Calculated properties

spinel Cu₂GeO₄ (I4₁/amd), neutral Cu vacancy defect, Cu-rich conditions
functional: r²SCAN
formation energy before relaxation: 3.93 eV
change in total magnetic moment: 1 μ_B

Hf3 Sc1 Se8 (C2/m)
functional: r2SCAN+rVV10
formation energy per atom: -1.52 eV per atom